compound  space group  case  theory  remark  result
Sc4AgNi2Zn  R-3m  -  DFT (r2SCAN)  -  V/N 17 Å^3/atom
In4Al2P5As  P3m1  -1.6% biaxial strain in the (0001) plane  HSEsol  -  calculated E_g^dir 1.457 eV
TiMoGe  Pnma  -1% strain applied along the [010] axis  DFT-PBEsol  -  density of states within about 0.4 eV of the Fermi energy 0.550 states/eV per atom; strain energy E_s 0.863 meV per atom; stress along the uniaxial loading direction (positive for tension) -1.699 GPa
Zr3Ta2AlC2  P3m1  -  PET-OMat-S (machine-learned potential)  -  ΔH_f -0.5 eV per atom
Fe3Co4Pd3  P3m1  -  DFT-PBEsol  -  ΔH_f 0.1 eV per atom
Sn2GeSeTe2  P3m1  -  GLLB-SC  -  hole conductivity effective mass (directional harmonic mean) 0.257 m_e
2H-SrNiO3  -  biaxial ε_∥ = +2.4%, (11-20) plane  DFT (r2SCAN)  -  V/N 12 Å^3/atom
KMgBiBr6  P312  P = 3 GPa  BLYP  -  CBM effective mass 0.79 m_e
TiVPt2Se8  P2/m  lattice parameters set to ZrVPt2Se8 values  rVV10  -  density of states within about 0.4 eV of the Fermi energy 0.534 states/eV per atom; spin polarization near E_F 33.62 %; largest atomic spin magnetic moment 1.350 μB
Ba2Sc2O5  P4/mmm  at 20 GPa  DFT (r2SCAN)  -  incompressibility 194 GPa
C3H6N2S  P21/c  -  HSE06+D3(BJ)  doubtful: the cells may differ in a second way, such as a distortion that only some of them made, so their differences needn't come from the stated change  calculated bandgap 4.9 eV
C12H14Ru  P212121  P = 4.5 GPa  rVV10  without LO-TO splitting  ω_max(Γ) 3168 cm⁻¹
Sr3Ga2As4  C2/c  biaxial ε_∥ = +1.6%, (100) plane  DFT (r2SCAN)  -  CBM effective mass 0.35 m_e
PbCrF6  R-3m  -  hybrid DFT (HSE06)  -  net magnetic moment μ 0.2 μ_B/atom
RhN2  Pnnm  -  r2SCAN+rVV10  -  density of states within about 0.2 eV of the Fermi energy 0.528 states/eV per atom
CaScCuS3  Cmcm  -  RS-DDH  -  calculated E_g^dir 2.053 eV
RuAu3Al4  P4/mmm  on the lattice of RuPt3Al4  DFT (LDA)  -  calculated bandgap 0.0 eV
C10H8Cl2CuI2N2  P-1  -  r2SCAN-L  -  largest atomic spin magnetic moment 0.540 μB
FeCo9Zn2  P4/mmm  -  PET-OMat-S (machine-learned potential)  -  softest optical mode frequency at q = 0 (negative if unstable) 96.23 cm⁻¹
Fe2Co3Pt4  C2/m  -  hybrid DFT (HSE06)  -  density of states within about 0.2 eV of the Fermi energy 0.313 states/eV per atom; spin polarization near E_F -36.81 %; largest atomic spin magnetic moment 3.534 μB
B2 NiGa  Pm-3m  -  GAM  -  density of states within about 0.2 eV of the Fermi energy 0.442 states/eV per atom; Fermi-surface average of v_F 6.764 10⁵ m/s
TaNb2Mo13  P4/mmm  -  hybrid DFT (HSE06)  -  calculated bandgap 0.0 eV
C14H16Cl2N2O6  P-1  P = 1.5 GPa  GW (G0W0 from r2SCAN)  -  calculated bandgap 4.0 eV
CaH2Se2  P-3m1  -  HISS  -  calculated E_g^dir 4.614 eV